Calculated properties

Ti2Nb2C3(001) [C2/m], 10.5 Å thick film by DFT (PBEsol) → E_surf 2.71 J/m²